Computed values

| formula | case | functional | remark | result |
|---|---|---|---|---|
| O-vacancy defect near the interface of an amorphous Al2O3 film on amorphous InGaZn4O7 | mixed Ga/In/Zn coordination (1/3/1), 5.0 Å inside a-InGaZn4O7 from interface 2 | DFT (r2SCAN) | one site in one model; one charge is only metastable; the glass itself may hold the carrier; the same calculation in HSE06 missed its lab check | thermodynamic transition level ε(+1/0) relative to the valence band maximum of amorphous InGaZn4O7 1.40 eV |
| an O vacancy near the interface of amorphous HfO2 on amorphous InGaZn4O7 | 0.2 Å into the amorphous HfO2 from interface 1 | hybrid DFT (HSE06) | one site in one model; one charge is only metastable; the defect moves or rebonds away from this site; includes a wider rearrangement of the stack; a lower structure may be missing; this method missed its lab check | thermodynamic transition level ε(+2/+1) relative to the valence band maximum of amorphous InGaZn4O7 5.34 eV |